Calculated properties

bare Co(0001), reaction C4H10O3P* + H2 → BuPO3H2 + H* at a full inhibitor layer of butylphosphonic acid (bound by BuPO3H2 → PC4H10O3* + ½ H2; 5.4 per nm²), 1.47 nm² cell; optB88-vdW//r2SCAN+rVV10 (remark: r2SCAN+rVV10 missed its lab check on layers' densities and losses); TS energy relative to separated reactants 0.97 eV; largest local barrier along the path, from an on-path minimum 0.74 eV; energy change of reaction from isolated reactants to adsorbed products 0.37 eV; reaction energy to the fully separated products, referenced to the separated reactants 1.70 eV; ΔE_des (gaseous product) 1.33 eV
W native oxide, modeled as a-WO3 with 4.1 OH/nm², reaction O-[C6H11]* + HfCl4 → O-HfCl3* + [C6H11]Cl at a full inhibitor layer of 3-hexyne (bound by hexyne + H* → C6H11*; 2.7 per nm²), less one molecule per cell,, lateral cell area: 1.46 nm²; rev-vdW-DF2//r2SCAN+rVV10 (remark: not checked against measurements; from a constrained structure, not a true saddle; its electronic state is in doubt; one patch of a glass that a learned potential made; other bonds change too); TS energy relative to separated reactants 1.90 eV; transition-state energy relative to the adsorbed state 2.64 eV
clean (110) facet of W, reaction AlCl3 → AlCl2* + Cl* at a full inhibitor layer of butanethiol (bound by BuSH → C4H9S* + ½ H2; 6.1 per nm²), less one molecule per cell,, lateral cell area: 1.48 nm²; optB88-vdW//r2SCAN+rVV10 (remark: not checked against measurements; the inhibitors move aside, over an unknown barrier; the reference layer relaxed to a lower form; the top may be a constrained point on the way into the layer); TS energy relative to separated reactants 0.24 eV
bare Ru(0001), reaction [C6H17N2Si]* + HfCp2Me2 → Me* + [C6H17N2Si]Hf(C5H5)2Me* (HfCp2Me2 = bis(cyclopentadienyl)dimethylhafnium) at a full inhibitor layer of bis(dimethylamino)dimethylsilane (bound by SiMe2(NMe2)2 → SiC6H17N2* + ½ H2; 1.9 per nm²), 1.57 nm² cell; r2SCAN+rVV10 (remark: not checked against measurements; an unconfirmed saddle); TS energy relative to separated reactants 1.69 eV; transition-state energy relative to the adsorbed state 2.38 eV
amorphous HfO2 surface with an OH density of 6.7 nm⁻², reaction O-H* + HfCp(OMe)3 → O-Hf(C5H5)(OMe)2* + MeOH (HfCp(OMe)3 = (cyclopentadienyl)trimethoxohafnium) at a full inhibitor layer of (dimethylamino)trimethylsilane (bound by SiMe3(NMe2) + H* → SiC3H9* + C2H7N; 2.5 per nm²), less one molecule per cell,, lateral cell area: 1.19 nm²; optB88-vdW//r2SCAN+rVV10 (remark: not checked against measurements; one patch of a glass that a learned potential made); TS energy relative to separated reactants -0.79 eV; transition-state energy relative to the adsorbed state 0.86 eV; shift of the transition-state energy by the inhibitor, inhibited less uninhibited surface, each at its best site 1.07 eV; reaction energy to the fully separated products, referenced to the separated reactants -0.30 eV
clean (110) facet of Mo, reaction Ru(acac)2(CO)2 → Ru(acac)(CO)2* + acac* (Ru(acac)2(CO)2 = bis(acetylacetonato)dicarbonylruthenium), lateral cell area: 1.54 nm²; optB88-vdW//r2SCAN+rVV10 (remark: r2SCAN+rVV10 missed its lab check on barriers; a higher saddle may lie on the way; a lower path may exist; a structure isn't fully relaxed; an unconfirmed saddle; the saddle may be that of another motion); TS energy relative to separated reactants -4.62 eV; largest local barrier along the path, from an on-path minimum 0.51 eV
amorphous SiO2 surface with an OH density of 4.1 nm⁻², reaction [C8H18O3P]* + Mo(CO)6 → [C8H18O3P]Mo(CO)5* + CO at a full inhibitor layer of octylphosphonic acid (bound by OctPO3H2 + OH* → PC8H18O3* + H2O; 4.1 per nm²), less one molecule per cell,, lateral cell area: 1.45 nm²; ωB97M-V//r2SCAN+rVV10 (remark: not checked against measurements; an unconfirmed saddle; one patch of a glass that a learned potential made; the reference layer relaxed to a lower form; the slab has a lower form); TS energy relative to separated reactants 1.43 eV; transition-state energy relative to the adsorbed state 1.97 eV
bare (110) face of NiAl, reaction Ru(dmbd)(CO)3 → Ru(dmbd)(CO)2* + CO* (Ru(dmbd)(CO)3 = tricarbonyl(2,3-dimethylbutadiene)ruthenium), lateral cell area: 0.92 nm²; RPBE//r2SCAN+rVV10 (remark: r2SCAN+rVV10 missed its lab check on barriers; a higher saddle may lie on the way); TS energy relative to separated reactants 0.86 eV
clean (111) facet of Cu, reaction [C3H7O]* + Hf(NMe2)4 → NMe2* + [C3H7O]Hf(NMe2)3 (Hf(NMe2)4 = tetrakis(dimethylamido)hafnium) at a full inhibitor layer of isopropanol (bound by iPrOH → C3H7O* + ½ H2; 3.4 per nm²), lateral cell area: 1.48 nm²; rev-vdW-DF2//r2SCAN+rVV10 (remark: not checked against measurements; from a constrained structure, not a true saddle); TS energy relative to separated reactants 0.31 eV; transition-state energy relative to the adsorbed state 0.78 eV
bare CoSi2(111), ending in a Si-Co-Si trilayer, reaction [C6H6N]* + Ru(tmm)(CO)3 → [C6H6N]Ru(tmm)(CO)2* + CO (Ru(tmm)(CO)3 = tricarbonyl(trimethylenemethane)ruthenium) at a full inhibitor layer of aniline (bound by aniline → C6H6N* + H*; 3.6 per nm²), 1.10 nm² cell; r2SCAN+rVV10 (remark: not checked against measurements; from a constrained structure, not a true saddle); TS energy relative to separated reactants 4.76 eV; transition-state energy relative to the adsorbed state 5.39 eV
bare TiN(100), reaction Ru(acac)2(CO)2 → Ru(acac)(CO)2* + acac* (Ru(acac)2(CO)2 = bis(acetylacetonato)dicarbonylruthenium), 1.78 nm² cell; optB88-vdW//r2SCAN+rVV10 (remark: r2SCAN+rVV10 missed its lab check on barriers; from a constrained structure, not a true saddle); TS energy relative to separated reactants 0.07 eV
wurtzite ZnO(0001) surface hydroxylated with 5.6 OH/nm² at bridging sites, reaction Ru(EtCp)2 → Ru(EtCp)* + EtCp* (Ru(EtCp)2 = bis(ethylcyclopentadienyl)ruthenium) at a full inhibitor layer of (dimethylamino)trimethylsilane (bound by SiMe3(NMe2) + H* → SiC3H9* + C2H7N; 2.8 per nm²), lateral cell area: 1.44 nm²; HSE06-D3(BJ)//r2SCAN+rVV10 (remark: not checked against measurements; from a constrained structure, not a true saddle; other bonds change too; the polar slab has an unscreened field); TS energy relative to separated reactants 5.35 eV; transition-state energy relative to the adsorbed state 5.90 eV; shift of the transition-state energy by the inhibitor, inhibited less uninhibited surface, each at its best site 4.82 eV
OH-terminated hexagonal La2O3(0001) at a coverage of 10.0 OH nm⁻², reaction Ru(tmm)(CO)3 → RuC7H6O3* (in which the surface's O-H bond parts; Ru(tmm)(CO)3 = tricarbonyl(trimethylenemethane)ruthenium), lateral cell area: 1.20 nm²; HSE06-D3(BJ)//r2SCAN+rVV10 (remark: r2SCAN+rVV10 missed its lab check on barriers; the slab has a lower form; the surface has many forms, and lower ones may exist); TS energy relative to separated reactants -0.22 eV
clean (111) facet of Pt, reaction Ru(tmm)(CO)3 → Ru(tmm)(CO)2* + CO* (Ru(tmm)(CO)3 = tricarbonyl(trimethylenemethane)ruthenium) at a full inhibitor layer of 3-hexyne (bound by hexyne → C6H9* + ½ H2; 3.0 per nm²), less one molecule per cell,, lateral cell area: 1.67 nm²; rev-vdW-DF2//r2SCAN+rVV10 (remark: not checked against measurements; the top may be a constrained point on the way into the layer); TS energy relative to separated reactants -0.04 eV; shift of the transition-state energy by the inhibitor, inhibited less uninhibited surface, each at its best site 2.96 eV
bare cubic TaN(100), distorted, reaction [C4H9O3P]H* + MoCl5 → [C4H9O3P]MoCl4* + HCl at a full inhibitor layer of butylphosphonic acid (bound by BuPO3H2 → PC4H10O3* + ½ H2; 5.2 per nm²), 1.54 nm² cell; rev-vdW-DF2//r2SCAN+rVV10 (remark: not checked against measurements; the ideal slab's distortion is peculiar to this cell); TS energy relative to separated reactants 1.39 eV; energy change of reaction from isolated reactants to adsorbed products 1.38 eV; reaction energy to the fully separated products, referenced to the separated reactants 0.49 eV
amorphous MoO3 with 4.1 OH per nm² (a model of molybdenum's native oxide) on which MoOF4 has reacted with a surface O-H* to give O-MoOF3* and HF, reaction MoOF3* + H2 → MoHOF2* + HF, lateral cell area: 1.46 nm²; HSE06-D3(BJ)//r2SCAN+rVV10 (remark: not checked against measurements; from a constrained structure, not a true saddle; one patch of a glass that a learned potential made; the precursor's own reaction is doubtful); TS energy relative to separated reactants 1.48 eV
amorphous Si3N4 surface with 4.3 NH2 nm⁻² and 4.3 NH nm⁻², reaction [C9H21NO3Si]H* + Ru(EtCp)2 → [C9H21NO3Si]Ru(EtCp)* + EtCpH (Ru(EtCp)2 = bis(ethylcyclopentadienyl)ruthenium) at a full inhibitor layer of (3-aminopropyl)triethoxysilane (bound by APTES → SiC9H22NO3* + H*; 1.7 per nm²), less one molecule per cell,, lateral cell area: 1.16 nm²; ωB97M-V//r2SCAN+rVV10 (remark: not checked against measurements; its edge-sharing tetrahedra may be unusually reactive; one patch of a glass that a learned potential made; the slab has a lower form); TS energy relative to separated reactants 2.44 eV; transition-state energy relative to the adsorbed state 3.82 eV; energy change of reaction from isolated reactants to adsorbed products 1.95 eV; reaction energy to the fully separated products, referenced to the separated reactants 2.56 eV
Ge(100)-(2×1), with one H on each dimer atom, reaction MoOCl4 → MoOCl3* + Cl*, 1.28 nm² cell; HSE06-D3(BJ)//r2SCAN+rVV10 (remark: r2SCAN+rVV10 missed its lab check on barriers; the saddle may be that of another motion); TS energy relative to separated reactants -0.47 eV
Cu2O(100) model of the Cu native oxide, with 5.6 bridging OH sites per nm², reaction Ru(EtCp)2 → C14H17Ru* + H* (by C-H scission, and then H2O leaves to the gas; Ru(EtCp)2 = bis(ethylcyclopentadienyl)ruthenium) at a full inhibitor layer of 3-hexyne (bound by hexyne + H* → C6H11*; 2.8 per nm²), lateral cell area: 1.43 nm²; optB88-vdW//r2SCAN+rVV10 (remark: not checked against measurements; from a constrained structure, not a true saddle; the highest top is that of the by-product's leaving); TS energy relative to separated reactants 1.56 eV; transition-state energy relative to the adsorbed state 2.50 eV; energy of an earlier top, at which the bonds change (relative to the separated reactants) 1.34 eV
clean (111) facet of Ir, reaction Ru(tmm)(CO)3 → C7H5O3Ru* + H* (by C-H scission; Ru(tmm)(CO)3 = tricarbonyl(trimethylenemethane)ruthenium) at a full inhibitor layer of aniline (bound by aniline → aniline*; 1.3 per nm²), less one molecule per cell,, lateral cell area: 1.59 nm²; r2SCAN+rVV10 (remark: not checked against measurements); TS energy relative to separated reactants -3.34 eV; transition-state energy relative to the adsorbed state 0.06 eV; shift of the transition-state energy by the inhibitor, inhibited less uninhibited surface, each at its best site -0.36 eV; energy change of reaction from isolated reactants to adsorbed products -3.84 eV
clean (110) facet of Ta, reaction HfCl4 → HfCl3* + Cl* at a full inhibitor layer of aniline (bound by aniline → C6H6N* + ½ H2; 2.4 per nm²), lateral cell area: 1.23 nm²; rev-vdW-DF2//r2SCAN+rVV10 (remark: not checked against measurements; an unconfirmed saddle); TS energy relative to separated reactants -0.14 eV; transition-state energy relative to the adsorbed state 0.63 eV; shift of the transition-state energy by the inhibitor, inhibited less uninhibited surface, each at its best site 2.69 eV
clean (111) facet of Rh, reaction [C4H9S]* + HfCl4 → Cl* + [C4H9S]HfCl3 at a full inhibitor layer of butanethiol (bound by BuSH → C4H9S* + ½ H2; 7.0 per nm²), lateral cell area: 0.99 nm²; r2SCAN+rVV10 (remark: not checked against measurements; an inhibitor lifts off the surface, over an unknown barrier; from a constrained structure, not a true saddle; r2SCAN+rVV10's magnetism here may be an artefact); TS energy relative to separated reactants 3.37 eV; transition-state energy relative to the adsorbed state 3.68 eV